Simulation summary

MACE-MPA-0 (machine-learned potential) gives Sr2OsGeO6 [Fm-3m, no. 225] a bulk modulus of 158 GPa.
SevenNet-l3i5 (machine-learned potential) gives Sc2AlGaO6 [R3] (+2.4% biaxial strain in the (0001) plane) a strain energy Es of 14.64 meV atom⁻¹ and an avg. in-plane stress (+ = tension) of 9.099 GPa.
LDA gives Ta3Ge [Pm-3m, no. 221] (remark: doubtful) a ⟨vF⟩ of 3.525 10⁵ m/s.
GFN1-xTB (tight binding) predicts that B2NP [P3m1, no. 156] (uniaxial strain ∥ [1-100]: -1%) has a strain energy Es of 1.186 meV atom⁻¹ and a σ (uniaxial, tension positive) of -4.296 GPa.
vdW-DF gives TiVO4 [I-4m2] (remark: doubtful: differences from other cells or methods may come from unequal k-meshes, smearings or other settings) a spin polarisation near the Fermi level of 98.62 %.
GGA-PBE gives YAlO3 [R-3c] a lattice parameter along the a axis of 5.299 Å, a c of 12.74 Å, a crystal density of 5.271 g/cm3, a mean nearest-neighbor separation of 1.973 Å, a shortest Y–neighbor distance in the first coordination shell of 2.245 Å and a largest Y–ligand distance in the first coordination shell of 2.245 Å. Experiment gives YAlO3 (perovskite, Pnma) a density of 5.37 g/cm³ (single crystal).
r²SCAN gives Ta2VC3 [C2/c, no. 15] (+3.38% [100]/[010] shear strain) a DOS near EF (about ±0.4 eV) of 0.415 states/eV per atom, a strain energy Es of 7.889 meV atom⁻¹ and a τ_shear of 6.779 GPa.
PET-OMat-S (machine-learned potential) gives Fe3Co2Ni [P4/mmm, no. 123] a bulk modulus of 166 GPa.
GGA-PBEsol gives Li2GeO3 [Cmc21, no. 36] (-2.4% isotropic strain within the (001) plane) a strain energy Es of 5.636 meV atom⁻¹ and an avg. in-plane stress (+ = tension) of -3.610 GPa.
PBE0@PBE gives ordered In0.5Ga0.5P [Cm, no. 8] (uniaxial [100] strain of +1.5%, laterally clamped) a calculated band gap of 2.01 eV. Measurements on unstrained In0.5Ga0.5P (phase not stated) find a band gap of 1.8 eV.
PET-OMat-S (machine-learned potential) predicts that TaMoCo4 [F-43m, no. 216] has a longitudinal wave speed cL in a polycrystal of 5.664 km/s, a polycrystalline shear wave velocity of 3.183 km/s and a ΘD (elastic) of 456.9 K.
GGA-PBEsol predicts that ZnS [P3m1] (-3.6% uniaxial strain along [0001]) has an orientationally averaged effective hole mass (harmonic average) of 0.383 mₑ, a strain energy Es of 9.978 meV atom⁻¹ and a σ (uniaxial, tension positive) of -4.410 GPa. Experimentally, unstrained ZnS (phase not stated) has a hole mass of 0.58 m_e.
GGA-PBEsol gives CaYbMg4Bi4 [C2/m, no. 12] (at the lattice parameters of SrYbMg4Bi4) a mean nearest-neighbor separation of 2.999 Å and an average distance from the Ca site to its 6 nearest neighbors of 3.303 Å.
WC gives Rb2CaH4 [I4/mmm, no. 139] (-2% isotropic strain within the (110) plane) a lowest q = 0 optical phonon frequency ν_opt (minus sign if imaginary) of 58.87 cm-1.
MACE-MPA-0 (machine-learned potential) predicts that Nb6AsP5 [Imm2, no. 44] (uniaxial strain ∥ [010]: +1.6%) has an average volume per atom of 16.0 A^3/atom.
GGA-PBEsol predicts that Hf2ZrO6 [P-3m1] has a lattice parameter along the a axis of 3.571 Å, a c of 8.748 Å, a crystal density of 9.353 g/cm3, a mean nearest-neighbor separation of 2.183 Å, a shortest Zr–neighbor distance in the first coordination shell of 2.190 Å and a largest Zr–ligand distance in the first coordination shell of 2.199 Å.